First-principles data

At the PBEsol level, orthorhombic Co1 Ir1 W1 [#74] shows a density of states within about 0.4 eV of the Fermi energy of 1.255 states/eV per atom, a spin polarization ratio near the Fermi energy of -24.15 % and a highest spin moment of any atom of 0.829 Bohr magnetons.
According to LDA, trigonal S4 Se3 Te1 Ti4 [#156] has a density of states within about 0.4 eV of the Fermi energy of 0.337 states/eV per atom.
According to r2SCAN+rVV10, a substitutional bismuth impurity at the tellurium site (next to 2 Mo and 1 V) in orthorhombic Mo3 S2 Te6 V1 [#25] (16.7% Bi substitution) (remark: doubtful: the average over energy may be far from the value at the Fermi level itself, and can even change the other way) has a density of states within about 0.4 eV of the Fermi energy of 0.320 states/eV per atom.
According to r²SCAN, the neutral indium self-interstitial in rhombohedral In (indium metal) [#166] (27-atom supercell) (remark: doubtful: the cell, or its vacuum, may be too small for this result) has a density of states within about 0.4 eV of the Fermi energy of 0.461 states/eV per atom.
At the PBE level, δ′-dititanium nitride shows a density of states within about 0.4 eV of the Fermi energy of 0.500 states/eV per atom.
According to r²SCAN, a substitutional niobium impurity at the aluminum site in B2 AlRu [#221] (6.25% Nb substitution) has a density of states within about 0.4 eV of the Fermi energy of 0.655 states/eV per atom.
At the LDA level, vacancy-ordered double perovskite Rb2WCl6 [#225] (remark: doubtful: the average over energy may be far from the value at the Fermi level itself, and can even change the other way) shows a density of states within about 0.4 eV of the Fermi energy of 0.764 states/eV per atom.
According to PBE, the neutral germanium self-interstitial in cubic C3 Ge1 Si4 [#215] (32-atom supercell) has a density of states within about 0.4 eV of the Fermi energy of 0.100 states/eV per atom.
At the LDA level, SiGe7 [R3] shows a density of states within about 0.4 eV of the Fermi energy of 0.108 states/eV per atom and a ΔH_mix from the R-3 end members Ge and Si of 8.570 meV/atom.
At the SCAN level, rhombohedral Pd1 Ru1 Si4 [#166] (remark: doubtful) shows a density of states within about 0.4 eV of the Fermi energy of 0.343 states/eV per atom.
According to vdW-DF-cx, a substitutional zirconium impurity at the hafnium site in C15 HfZn2 (site fraction 1/8) (remark: doubtful) has a density of states within about 0.4 eV of the Fermi energy of 0.893 states/eV per atom.
At the PBEsol level, a neutral S interstitial in CuRh2S4 [I41/amd] (28-atom cell) (remark: doubtful) shows a density of states within about 0.4 eV of the Fermi energy of 0.435 states/eV per atom.
According to r²SCAN, MgPb2 [P-6m2] (remark: doubtful) has a density of states within about 0.4 eV of the Fermi energy of 0.378 states/eV per atom.
At the rev-vdW-DF2 level, a substitutional germanium impurity at the aluminum site (site 2 of 5) in trigonal Al10 Cr1 W1 [#149] (site fraction 1/30) shows a density of states within about 0.4 eV of the Fermi energy of 0.263 states/eV per atom.
According to PBE, NbMoSe4 [P-6m2] has a density of states within about 0.4 eV of the Fermi energy of 0.396 states/eV per atom.
At the r2SCAN+D3(BJ) level, Ge substituting for Sb in Hf3W3Sb2 [R32] (25% Ge) shows a density of states within about 0.4 eV of the Fermi energy of 0.538 states/eV per atom.
According to PBEsol, a substitutional tin impurity at the aluminum site (site 1 of 4) in rhombohedral Al4 C5 Hf1 Zr1 [#160] (site fraction 1/12) has a density of states within about 0.4 eV of the Fermi energy of 0.102 states/eV per atom.
At the PBEsol level, a substitutional selenium impurity at the sulfur site (next to 1 Ta and 2 W) in a sheet of Mo1 S6 Ta1 W1 (site fraction 1/30) shows a density of states within about 0.4 eV of the Fermi energy of 0.311 states/eV per atom.
According to WC, Pt4SiGe3 [Pm] has a density of states within about 0.4 eV of the Fermi energy of 0.273 states/eV per atom.
At the PBEsol level, a substitutional lead impurity at the gallium site (next to 3 P and 1 Sb) in trigonal ordered GaP0.5Sb0.5 [#156] (site fraction 1/18) shows a density of states within about 0.4 eV of the Fermi energy of 0.139 states/eV per atom.
At the PBE+D3(BJ) level, orthorhombic ordered NbS1.5Te0.5 [#31] shows a density of states within about 0.4 eV of the Fermi energy of 0.660 states/eV per atom.
According to PBE, Sb substituting for Te in InBTeF4 [F-43m] (1 in 4) (remark: doubtful: the average over energy may be far from the value at the Fermi level itself, and can even change the other way) has a density of states within about 0.4 eV of the Fermi energy of 0.269 states/eV per atom.
According to r2SCAN+rVV10, a neutral monovacancy in α-elemental iron (32-atom supercell) has a density of states within about 0.4 eV of the Fermi energy of 0.727 states/eV per atom, a spin polarization ratio near the Fermi energy of -42.48 %, a total magnetization of the cell of 79.44 Bohr magnetons and a highest spin moment of any atom of 2.712 Bohr magnetons.
According to r²SCAN, a neutral molybdenum-on-tungsten antisite defect in rhombohedral ordered W0.25Mo0.75 [#166] (32-atom supercell) has a density of states within about 0.4 eV of the Fermi energy of 0.556 states/eV per atom.
At the PBE level, In substituting for Zn in B2 AuZn [Pm-3m] (1 in 16) shows a density of states within about 0.4 eV of the Fermi energy of 0.241 states/eV per atom.
At the r²SCAN level, a neutral missing vanadium atom in A15 trivanadium silicide [#223] (32-atom supercell) (remark: doubtful: the average over energy may be far from the value at the Fermi level itself, and can even change the other way) shows a density of states within about 0.4 eV of the Fermi energy of 0.983 states/eV per atom.
According to PBE, CoNi2Si6 [Immm] has a density of states within about 0.4 eV of the Fermi energy of 0.171 states/eV per atom.
At the GFN1-xTB (tight binding) level, a substitutional antimony impurity at the sulfur site (next to 2 Pt and 1 Ta) in monoclinic Pt3 S2 Se6 Ta1 [#6] (site fraction 1/6) shows a density of states within about 0.4 eV of the Fermi energy of 0.350 states/eV per atom.
At the rev-vdW-DF2 level, a substitutional tungsten impurity at the zirconium site in hexagonal Laves phase ZrOs2 (site fraction 1/12) shows a density of states within about 0.4 eV of the Fermi energy of 0.881 states/eV per atom.
At the LDA level, a substitutional magnesium impurity at the indium site (site 5 of 6) in monoclinic Al2 As1 In6 N7 [#8] (site fraction 1/12) shows a density of states within about 0.4 eV of the Fermi energy of 0.042 states/eV per atom.
At the r²SCAN level, TaMoS4 [P-6m2] shows a density of states within about 0.4 eV of the Fermi energy of 0.320 states/eV per atom.
According to r²SCAN, a neutral Ba interstitial in BaSr3 [Fm-3m] (32-atom cell) has a density of states within about 0.4 eV of the Fermi energy of 1.353 states/eV per atom.